DFT results

Q: What does PET-OMat-S (machine-learned potential) give for cubic Sn4Te3S (space group Pm-3m, #221) (remark: doubtful: the cell and its end members may not have kept one structure)?
A: The ΔH_mix relative to SnTe (Fm-3m) and SnS (Fm-3m) is 57.77 meV per atom.